Calculated properties

Within HSE06-D3(BJ)//r²SCAN+rVV10 with a ωB97M-V cluster correction, the etch step (*Ge)SiCl3 + HF(g) → *GeH + SiCl3F(g) (HF breaking the last Si-Ge back bond) on H-terminated Ge(111) (one H per surface Ge atom) (cell area 1.25 nm²) (remark: r2SCAN+rVV10 missed its lab check on barriers) is found to have an activation energy from the adsorbed state of 2.02 eV, an energy of the transition state with respect to the infinitely separated reactants of 1.84 eV and an Ea,rev (from adsorbed products) of 2.86 eV.
The reaction Si-O + HF → Si-F + H-O of one molecule with one Si-O bond in amorphous La2Si2O7 (at one 1.64 Å bond picked for a low product, with the attacked Si bonded to 4 O, and the leaving O to 1 Si and 2 La at angles of 96° and 108° to the bond) was studied in r²SCAN on r²SCAN+rVV10 geometries (remark: barely checked against measurements; a learned potential made the glass; other bonds change too; probably about 0.2 eV too low, to judge by coupled cluster on molecules; the search is unsure in glasses with a metal; the highest of 2 saddles; includes the molecule's move from another atom, where it may react more easily; a higher saddle may lie on the way), where its ΔE‡ relative to the molecule's lowest minimum beside the bond equals 1.10 eV.
Within ωB97M-V//r²SCAN+rVV10 with a CCSD(T) cluster correction, the etch step (*N)2(*NH)SiF + HF(g) → (*N)(*NH)SiF2 + *NH (HF breaking the Si-N back bond (to *N)) on β-Si₃N₄(0001) surface with 6.0 NH₂ and 6.0 NH groups per nm² (1.50 nm² supercell) (remark: r2SCAN+rVV10 missed its lab check on barriers) is found to have an activation energy from the adsorbed state of 1.34 eV, an ETS − E_separated reactants of 0.71 eV and a reverse activation barrier, Ea,rev of 0.57 eV.
The reaction In-O + H2 → In-H + H-O of one molecule with one In-O bond in amorphous InGaZnO4 (at one 2.2 Å bond picked for a low transition state, with the attacked In bonded to 5 O, and the leaving O to 2 Zn and 2 In at angles of 103°, 104° and 105° to the bond) was studied in r²SCAN+rVV10 (remark: barely checked against measurements; a learned potential made the glass; other bonds change too; probably about 0.2 eV too low, to judge by coupled cluster on molecules; the search is unsure in glasses with a metal; reducing the cations instead may be far more favourable; next to no barrier is left with zero-point energy), where its ΔE‡ relative to the molecule's lowest minimum beside the bond equals 0.04 eV.
Within rev-vdW-DF2//r²SCAN+rVV10, the ligand transfer F* + B(OCH3)3 → OCH3* + BF(OCH3)2, which hands OCH3 to a top Hf atom (originally bonded to 5 F and 3 O) on fluorinated m-HfO₂(-111), F areal density 18.3 × 10¹⁴ cm⁻² (1.31 nm² supercell) (remark: r2SCAN+rVV10 missed its lab check on barriers; a higher saddle may lie on the way; the barrier may be largely the molecule's release from another site; the starting site has a lower form; the surface is metastable, as it has a lower form) is found to have an activation energy from the adsorbed state of 0.84 eV and an ETS − E_separated reactants of 0.20 eV.
Within rev-vdW-DF2//r²SCAN+rVV10, the reaction SiHCl3(g) → SiHCl2* + Cl* (dissociative adsorption) at the two atoms of one dimer (bare Si and bare Si) on otherwise H-covered 3C-SiC(001)-2×1 (1.52 nm² cell) (remark: r2SCAN+rVV10 missed its lab check on barriers) is found to have an activation energy from the adsorbed state of 0.04 eV, an ETS − E(separated reactants) of -0.42 eV, a barrier for the reverse reaction of 2.25 eV and an energetic span of the reaction path (largest rise from any state to a later one) of 0.04 eV.
The ligand transfer F* + Al(CH3)3 → CH3* + AlF(CH3)2, which hands CH3 to a top Zr atom (originally bonded to 6 F; already with 1 CH3 in place of as many F) on β-ZrF₄(100) surface (1.54 nm² supercell) was studied in RPBE//r²SCAN+rVV10 (remark: r2SCAN+rVV10 missed its lab check on barriers; a lower path may exist), where its activation energy from the adsorbed state equals 0.79 eV, its ETS − E_separated reactants equals 0.91 eV and its reverse activation barrier relative to the adsorbed products equals 0.10 eV.
The reaction SiH2Cl2 → SiH2Cl* + Cl* (dissociative adsorption) on adsorbate-free Cu(100) (1.01 nm² supercell) was studied in rev-vdW-DF2//r²SCAN+rVV10 (remark: r2SCAN+rVV10 missed its lab check on barriers), where its activation energy from the adsorbed state equals 0.22 eV, its ETS − E(separated reactants) equals -0.33 eV, its barrier for the reverse reaction equals 0.74 eV and its energetic span of the reaction path (largest rise from any state to a later one) equals 0.22 eV.
Within HSE06-D3(BJ)//r²SCAN+rVV10 with a ωB97M-V cluster correction, the etch step (*O)(*Si)(*SiH)SiH + HCl(g) → (*O)(*SiH)SiHCl + *SiH (HCl breaking the Si-Si back bond; O inserted in one of its back bonds) on H-terminated Si(100)-(2×1) (one H per dimer atom) (cell area 1.18 nm²) (remark: r2SCAN+rVV10 missed its lab check on barriers) is found to have an activation energy from the adsorbed state of 1.67 eV.
The reaction O-H* + SiH(NMe2)3 → O-SiH(NMe2)2* + HNMe2 (first ligand exchange) on hydroxylated monoclinic ZrO2(-111), with 4.5 bridging OH per nm² (1.33 nm² cell) was studied in RPBE//r²SCAN+rVV10 (remark: r2SCAN+rVV10 missed its lab check on barriers; a more strongly bound state lies off this path), where its reaction barrier, largest energy increase from a minimum to a saddle equals 1.20 eV.
Within r²SCAN on r²SCAN+rVV10 geometries, the reaction Na-O + H2 → Na-H + H-O of one molecule with one Na-O bond in amorphous Na2Si2O5 (at one 2.24 Å bond picked as typical, with the attacked Na bonded to 5 O, and the leaving O to 1 Si and 3 Na at angles of 86°, 116° and 120° to the bond) (remark: barely checked against measurements; a learned potential made the glass; other bonds change too; probably about 0.2 eV too low, to judge by coupled cluster on molecules; the search is unsure in glasses with a metal; the attacked bond doesn't fully break) is found to have a ΔE‡ relative to the molecule's lowest minimum beside the bond of 0.77 eV.
The reaction O-SiH2(NEt2)* + H2O → O-SiH(NEt2)(OH)* + H2 (co-reactant's ligand exchange; following O-H* + SiH2(NEt2)2 → O-SiH2(NEt2)* + HNEt2; the grafted Si is bonded to one O of the surface) on OH-terminated α-cristobalite SiO₂(101) with 4.9 OH nm⁻² as single silanols (cell area 1.63 nm²) was studied in rev-vdW-DF2//r²SCAN+rVV10 (remark: r2SCAN+rVV10 missed its lab check on barriers; a higher saddle may lie on the way), where its activation energy from the adsorbed state equals 1.47 eV, its barrier height measured from the separated reactants equals 0.79 eV and its activation barrier for the reverse reaction, starting from the adsorbed products equals 1.27 eV.
The reaction O-InMe(dmp)* + H2O → O-In(OH)(dmp)* + CH4 (co-reactant's ligand exchange; following O-H* + InMe2(dmp) → O-InMe(dmp)* + CH4; the grafted In is bonded to one O and one OH of the surface; dmp = 3-dimethylaminopropyl) on hydroxylated bixbyite In2O3(111), with 3.4 bridging OH per nm² (1.78 nm² cell) was studied in HSE06-D3(BJ)//r²SCAN+rVV10 (remark: r2SCAN+rVV10 missed its lab check on barriers; a higher saddle may lie on the way; the barrier may be largely the molecule's release from another site; the saddle covers only part of the step), where its activation energy from the adsorbed state equals 1.56 eV, its ETS − E(separated reactants) equals 0.48 eV and its Ea,rev (from adsorbed products) equals 1.25 eV.
The reaction BH3 → BH2* + H* (dissociative adsorption) on adsorbate-free Ta(110) (1.23 nm² supercell) was studied in rev-vdW-DF2//r²SCAN+rVV10 (remark: r2SCAN+rVV10 missed its lab check on barriers), where its activation energy from the adsorbed state equals 0.08 eV, its ETS − E(separated reactants) equals -2.70 eV and its barrier for the reverse reaction equals 0.51 eV.
The reaction AlCl3(g) → AlCl2* + Cl* (dissociative adsorption; AlCl2 goes to the Al adatom and Cl to the Al rest atom) at an adatom and the nearest rest atom (bare Al and bare Al) on 2×2 Al adatom structure of clean AlN(0001) (1.00 nm² supercell) was studied in RPBE//r²SCAN+rVV10 (remark: r2SCAN+rVV10 missed its lab check on barriers; a barrierless path may exist; a lower path may exist; one fragment hasn't reached its own site; the saddle may be that of another motion), where its activation energy from the adsorbed state equals 0.56 eV and its ETS − E(separated reactants) equals -1.66 eV.
The reaction CH3* → CH2* + H* (decomposition of an adsorbed fragment; the group's H moves to a surface N atom that is three or more bonds from its site, and its C atom bonds to a surface In atom that is two bonds from its site) at two bonded surface atoms (In-CH3 and N-H) on otherwise clean (11-20)-oriented InN surface (1.40 nm² supercell) was studied in HSE06-D3(BJ)//r²SCAN+rVV10 (remark: r2SCAN+rVV10 missed its lab check on barriers), where its activation barrier equals 1.59 eV and its barrier for the reverse reaction equals 0.77 eV.
The reaction Si-O + HBr → Si-Br + H-O of one molecule with one Si-O bond in amorphous MgSiO3 (at one 1.64 Å bond picked for a low transition state, with the attacked Si bonded to 4 O, and the leaving O to 2 Si and 1 Mg at angles of 124° and 130° to the bond) was studied in rev-vdW-DF2 on r²SCAN+rVV10 geometries (remark: barely checked against measurements; a learned potential made the glass; other bonds change too; probably about 0.2 eV too low, to judge by coupled cluster on molecules; the search is unsure in glasses with a metal; includes the molecule's move from another atom, where it may react more easily), where its ΔE‡ relative to the molecule's lowest minimum beside the bond equals 0.71 eV.
Within ωB97M-V//r²SCAN+rVV10, the ligand transfer F* + Hacac → acac* + HF, which hands acac to a top Sc atom (originally bonded to 6 F) on six-coordinated surface site of ScF₃(100) (1.62 nm² supercell) (remark: r2SCAN+rVV10 missed its lab check on barriers; a higher saddle may lie on the way; a lower path may exist; the barrier may be largely the molecule's release from another site; the saddle covers only part of the step) is found to have an activation energy from the adsorbed state of 0.72 eV, an ETS − E_separated reactants of -1.21 eV and a reverse activation barrier relative to the adsorbed products of 0.09 eV.
Within rev-vdW-DF2 on r²SCAN+rVV10 geometries, the reaction Ta-O + CH3OH → Ta-OCH3 + H-O of one molecule with one Ta-O bond in a-Ta₂O₅ (one typical bond, r = 1.84 Å, θ(Ta–O–Ta) = 145°, nearest neighbors of attacked Ta: 6 O, of leaving O: 2 Ta) (remark: barely checked against measurements; a learned potential made the glass; other bonds change too; probably about 0.2 eV too low, to judge by coupled cluster on molecules; the search is unsure in glasses with a metal; includes the molecule's move from another atom, where it may react more easily; the attacked bond doesn't fully break; a higher saddle may lie on the way; the search may have missed a lower form) is found to have a ΔE‡ relative to the molecule's lowest minimum beside the bond of 1.37 eV.
Within r²SCAN+rVV10, the reaction AlMe3 → AlMe2* + Me* (dissociative adsorption) on uncovered InAs(110) surface (1.57 nm² supercell) (remark: this method missed its lab check on barriers) is found to have an activation energy from the adsorbed state of 0.55 eV, an ETS − E(separated reactants) of -0.70 eV and a barrier for the reverse reaction of 0.36 eV.
The reaction W(CO)6 → W(CO)5* + CO (neutral ligand's displacement) on hydroxyl-covered α-Al₂O₃(0001) surface bearing 15.3 bridging OH groups nm⁻² (1.37 nm² supercell) was studied in RPBE//r²SCAN+rVV10 (remark: not checked against measurements; a lower path may exist), where its activation energy from the adsorbed state equals 2.08 eV, its ETS − E(separated reactants) equals 2.25 eV, its Ea,rev (from adsorbed products) equals 0.47 eV and its overall barrier height, largest energy difference between any state and a later, higher one, counting desorption equals 2.25 eV.
Within ωB97M-V//r²SCAN+rVV10, the reaction H2O(g) → OH* + H* (dissociative adsorption) at two atoms of one trimer (bare As and bare As) on bare GaAs(111)B-(2×2) (1.66 nm² supercell) (remark: r2SCAN+rVV10 missed its lab check on barriers) is found to have an activation energy from the adsorbed state of 2.85 eV, an ETS − E(separated reactants) of 2.59 eV and an energetic span of the reaction path (largest rise from any state to a later one) of 2.85 eV.
Within RPBE//r²SCAN+rVV10, the reaction CCTBA → CO* + C11H10Co2O5* (dissociative adsorption) on adsorbate-free Al(111) (1.10 nm² supercell) (remark: r2SCAN+rVV10 missed its lab check on barriers; a more strongly bound state lies off this path) is found to have an activation energy from the adsorbed state of 1.62 eV and an energetic span of the reaction path (largest rise from any state to a later one) of 1.87 eV.
The reaction SnH2* → SnH* + H* (decomposition of an adsorbed fragment; the group's H moves to a surface Ge atom that is two bonds from its site) bridging the two atoms of one dimer (Ge and Ge) on Si(001)-2×1 surface terminated by a top layer of Ge, otherwise free of adsorbates (cell area 2.36 nm²) was studied in r²SCAN+rVV10 (remark: this method missed its lab check on barriers), where its activation energy equals 0.50 eV and its activation energy of the backward reaction equals 0.99 eV.